Calculated properties

MgZr2In [P4/mmm] by DFT (r2SCAN) -> lattice parameter a 4.422 Å, unit-cell parameter c 4.466 Å
La2Au6Al [P-3m1], neutral point defect H_i, 27-atom cell, chemical potentials of the pure elements by hybrid DFT (HSE06) (remark: doubtful: it includes the strain energy of another functional's geometry) -> defect formation energy 1.3 eV